r2SCAN+rVV10 with HSE06 band edges gives a lanthanum substitutional on barium in rock-salt BaS (Fm-3m) (defect formation energy minimized over growth conditions) a defect formation energy ΔH_D,q (q = +1, E_F = E_V) of -2.74 eV and a defect formation energy ΔH_D,q (q = 0, E_F = E_V) of 0.35 eV.

HSE06 hybrid DFT predicts that a (210) slab of cubic AlGa3P4 (P-43m) (top layer a half-occupied layer of GaAl, then 2 P, from the bulk band edges) has a conduction band minimum below the vacuum level of 3.43 eV.

r2SCAN meta-GGA predicts that a (100) slab of cubic TiSiO4 (F-43m) (top layer a half-occupied layer of O, then Si and, on the other side, top layer a half-occupied layer of O, then Ti) has a surface energy averaged over both terminations of 0.46 J m⁻², an empty surface state depth below E_C of 0.73 eV and a tensile surface stress averaged over both faces and all in-plane directions of 1.9 N/m.

r2SCAN+rVV10 gives a (110) slab of tetragonal BiPb3Pt (P42/mnm) (top layer Bi, then 4 Pb) an outward relaxation of surface Bi atoms relative to the slab center of -0.06 Å.

HSE06 hybrid DFT predicts that the (010) surface of Ba5Nb2O10 (Cmc21) (ending in half a plane of Ba over half a plane of Ba and O, from the bulk band edges) has a conduction band minimum below the vacuum level of 0.67 eV.

DD-RSH-CAM predicts that a selenium substitutional on chlorine in orthorhombic WO2Cl2 (Pmc21) (remark: further charges may be stable) has a (2+/3+) CTL above the VBM of 2.19 eV, a (2+/3+) CTL below the CBM of 2.45 eV, a (+/2+) CTL above the VBM of 2.24 eV, a (+/2+) CTL below the CBM of 2.39 eV, a (0/+) CTL above the VBM of 2.97 eV and a (0/+) CTL below the CBM of 1.67 eV.

r2SCAN+rVV10 gives a (100) slab of tetragonal BiSr4PO (I4mm) (top layer BiSr4PO, then BiSr4PO) an outward relaxation of surface P atoms relative to the slab center of -0.47 Å, an outward relaxation of surface O atoms relative to the slab center of -0.02 Å and an outward relaxation of surface Bi atoms relative to the slab center of 0.06 Å.

r2SCAN meta-GGA gives a (100) slab of monoclinic Ni2GeSi (P21/m) (top layer a half-occupied layer of Ge, then Ni) a WF of 4.78 eV.